Simulation summary

PBEsol predicts that TiCoCu$_{2}$ (Pmmm, no. 47) has a magnetization M of 0.11 μB per atom. r2SCAN predicts that MnV$_{3}$F$_{14}$ (C2/m, no. 12) has a magnetization M of 0.22 μB per atom. PBE+U predicts that Gd6Cd22Al (Fm-3m) has a magnetization M of 1.55 μB per atom. r2SCAN predicts that Na2MgCoF7 (Imma) has a magnetization M of 0.00 μB per atom. PBEsol predicts that MnNF (Pmn2$_{1}$, no. 31) (+1% strain applied along the [001] axis) has a magnetization M of 0.65 μB per atom. PBE+U gives B1 MnO (remark: not the ground state) a magnetization M of 2.50 μB per atom. MS2 predicts that MnHI (P63/mmc) has a magnetization M of 1.67 μB per atom. r2SCAN predicts that K2VO3F (Pnma) has a magnetization M of 0.00 μB per atom.